First-principles data

formula & system & theory & remark & net Ir growth per cycle (300 °C) [atoms/nm²] \\
\hline
thermal ALD of Ir on Ir(111) from Ir(Me-amd)(CO)2, then O2, then NH3 & doses: 10 Pa for 2 s then 100 Pa for 10 s then 100 Pa for 10 s, with 5 s purges, Me-amd: N,N'-dimethylacetamidinate & a mean-field microkinetic model on optB88-vdW//rev-vdW-DF2 (worse than guessing on published processes) & this model missed its lab check; the model has no sink for the precursor's carbon, so any that stays limits growth; unlimited, CVD-like growth from an endless supply of gas, with solid C favoured & 62 \\